Computed values

YScAl2C2O2 (01-15) (space group R-3m) / DFT (r2SCAN) / surface energy: 1.43 J/m²